monoclinic C16H13ClN2O3 (space group Cc, #9) | r²SCAN+rVV10 | mean atoms-in-molecules (AIM) basin volume for C: 10.1 Å^3 | mean atoms-in-molecules (AIM) basin volume for H: 5.6 Å^3 | mean atoms-in-molecules (AIM) basin volume for O: 16.3 Å^3 | mean atoms-in-molecules (AIM) basin volume for N: 12.3 Å^3 | mean atoms-in-molecules (AIM) basin volume for Cl: 30.0 Å^3
Cs4InSbCl12 (space group P4/mmm) | r²SCAN+rVV10 | mean atoms-in-molecules (AIM) basin volume for Cs: 35.7 Å^3 | mean atoms-in-molecules (AIM) basin volume for In: 13.4 Å^3 | mean atoms-in-molecules (AIM) basin volume for Sb: 12.2 Å^3 | mean atoms-in-molecules (AIM) basin volume for Cl: 31.1 Å^3
tetragonal HfZr2Ni4Bi4 (space group I-42m, #121) | r²SCAN | mean atoms-in-molecules (AIM) basin volume for Hf: 15.5 Å^3 | mean atoms-in-molecules (AIM) basin volume for Zr: 15.2 Å^3 | mean atoms-in-molecules (AIM) basin volume for Ni: 17.1 Å^3 | mean atoms-in-molecules (AIM) basin volume for Bi: 30.0 Å^3
CaPd2Al2 (space group I4/mmm) | r²SCAN | mean atoms-in-molecules (AIM) basin volume for Ca: 14.0 Å^3 | mean atoms-in-molecules (AIM) basin volume for Pd: 31.4 Å^3 | mean atoms-in-molecules (AIM) basin volume for Al: 8.9 Å^3
MnVP2O7 (space group C2) | r²SCAN+U | mean atoms-in-molecules (AIM) basin volume for Mn: 10.8 Å^3 | mean atoms-in-molecules (AIM) basin volume for V: 10.7 Å^3 | mean atoms-in-molecules (AIM) basin volume for P: 2.7 Å^3 | mean atoms-in-molecules (AIM) basin volume for O: 14.0 Å^3
rhombohedral Zr6RhGa (space group R-3, #148) | r²SCAN | mean atoms-in-molecules (AIM) basin volume for Zr: 18.5 Å^3 | mean atoms-in-molecules (AIM) basin volume for Rh: 27.6 Å^3 | mean atoms-in-molecules (AIM) basin volume for Ga: 24.9 Å^3
rhombohedral Sr3Mg7Zn2 (space group R-3m, #166) | r²SCAN | mean atoms-in-molecules (AIM) basin volume for Sr: 24.0 Å^3 | mean atoms-in-molecules (AIM) basin volume for Mg: 23.5 Å^3 | mean atoms-in-molecules (AIM) basin volume for Zn: 47.5 Å^3
rhombohedral LaCo2Ga (space group R-3m, #166) | r²SCAN | mean atoms-in-molecules (AIM) basin volume for La: 25.7 Å^3 | mean atoms-in-molecules (AIM) basin volume for Co: 16.4 Å^3 | mean atoms-in-molecules (AIM) basin volume for Ga: 19.8 Å^3
monoclinic manganese antimony telluride (space group C2/m, #12) | r²SCAN+rVV10 | mean atoms-in-molecules (AIM) basin volume for Mn: 14.1 Å^3 | mean atoms-in-molecules (AIM) basin volume for Sb: 26.7 Å^3 | mean atoms-in-molecules (AIM) basin volume for Te: 37.7 Å^3
Li2Mg2PdAuGa2 (space group P-4m2) | r²SCAN | mean atoms-in-molecules (AIM) basin volume for Li: 3.5 Å^3 | mean atoms-in-molecules (AIM) basin volume for Mg: 6.2 Å^3 | mean atoms-in-molecules (AIM) basin volume for Pd: 29.1 Å^3 | mean atoms-in-molecules (AIM) basin volume for Au: 32.9 Å^3 | mean atoms-in-molecules (AIM) basin volume for Ga: 21.2 Å^3
MgZnAl3 (space group P21/m) | r²SCAN | mean atoms-in-molecules (AIM) basin volume for Mg: 6.9 Å^3 | mean atoms-in-molecules (AIM) basin volume for Zn: 25.8 Å^3 | mean atoms-in-molecules (AIM) basin volume for Al: 18.2 Å^3
ZnGe(PO4)2 (space group C2/m) | r²SCAN | mean atoms-in-molecules (AIM) basin volume for Zn: 9.7 Å^3 | mean atoms-in-molecules (AIM) basin volume for Ge: 5.8 Å^3 | mean atoms-in-molecules (AIM) basin volume for P: 2.8 Å^3 | mean atoms-in-molecules (AIM) basin volume for O: 13.4 Å^3
monoclinic Rb2Zn2Te3 (space group C2/m, #12) | r²SCAN+rVV10 | mean atoms-in-molecules (AIM) basin volume for Rb: 30.1 Å^3 | mean atoms-in-molecules (AIM) basin volume for Zn: 17.4 Å^3 | mean atoms-in-molecules (AIM) basin volume for Te: 48.7 Å^3
spinel tricobalt tetraselenide | r²SCAN | mean atoms-in-molecules (AIM) basin volume for Co: 11.6 Å^3 | mean atoms-in-molecules (AIM) basin volume for Se: 22.4 Å^3
Ba2InSe4 (space group P21/m) | r²SCAN+rVV10 | mean atoms-in-molecules (AIM) basin volume for Ba: 27.2 Å^3 | mean atoms-in-molecules (AIM) basin volume for In: 19.1 Å^3 | mean atoms-in-molecules (AIM) basin volume for Se: 36.0 Å^3
monoclinic manganese(III) oxychloride (space group P21/m, #11) | r²SCAN+U+rVV10 | mean atoms-in-molecules (AIM) basin volume for Mn: 8.8 Å^3 | mean atoms-in-molecules (AIM) basin volume for O: 12.5 Å^3 | mean atoms-in-molecules (AIM) basin volume for Cl: 28.5 Å^3
cubic Ti2RhIr (space group Fm-3m, #225) | r²SCAN | mean atoms-in-molecules (AIM) basin volume for Ti: 9.2 Å^3 | mean atoms-in-molecules (AIM) basin volume for Rh: 18.6 Å^3 | mean atoms-in-molecules (AIM) basin volume for Ir: 22.5 Å^3
orthorhombic SrPtSb2 (space group Cmcm, #63) | r²SCAN+rVV10 | mean atoms-in-molecules (AIM) basin volume for Sr: 20.3 Å^3 | mean atoms-in-molecules (AIM) basin volume for Pt: 26.2 Å^3 | mean atoms-in-molecules (AIM) basin volume for Sb: 29.8 Å^3
tetragonal Sr10InRu4O20 (space group I4/m, #87) | r²SCAN | mean atoms-in-molecules (AIM) basin volume for Sr: 16.6 Å^3 | mean atoms-in-molecules (AIM) basin volume for In: 10.2 Å^3 | mean atoms-in-molecules (AIM) basin volume for Ru: 10.0 Å^3 | mean atoms-in-molecules (AIM) basin volume for O: 13.8 Å^3
monoclinic Sr3Ag4Si2 (space group C2/m, #12) | r²SCAN | mean atoms-in-molecules (AIM) basin volume for Sr: 20.2 Å^3 | mean atoms-in-molecules (AIM) basin volume for Ag: 28.5 Å^3 | mean atoms-in-molecules (AIM) basin volume for Si: 28.7 Å^3
monoclinic C2H8INS (space group P21/c, #14) | r²SCAN+rVV10 | mean atoms-in-molecules (AIM) basin volume for C: 8.6 Å^3 | mean atoms-in-molecules (AIM) basin volume for H: 5.1 Å^3 | mean atoms-in-molecules (AIM) basin volume for N: 12.5 Å^3 | mean atoms-in-molecules (AIM) basin volume for S: 29.2 Å^3 | mean atoms-in-molecules (AIM) basin volume for I: 53.4 Å^3
monoclinic Nb2NiSe2S4 (space group C2/m, #12) | r²SCAN+rVV10 | mean atoms-in-molecules (AIM) basin volume for Ni: 12.0 Å^3 | mean atoms-in-molecules (AIM) basin volume for Nb: 12.2 Å^3 | mean atoms-in-molecules (AIM) basin volume for Se: 25.5 Å^3 | mean atoms-in-molecules (AIM) basin volume for S: 22.7 Å^3
monoclinic MnZrO4 (space group P2/c, #13) | r²SCAN+U | mean atoms-in-molecules (AIM) basin volume for Mn: 6.7 Å^3 | mean atoms-in-molecules (AIM) basin volume for Zr: 9.8 Å^3 | mean atoms-in-molecules (AIM) basin volume for O: 11.3 Å^3
triclinic C14H14B2N2NiO8S4 (space group P-1, #2) | r²SCAN+rVV10 | mean atoms-in-molecules (AIM) basin volume for S: 23.9 Å^3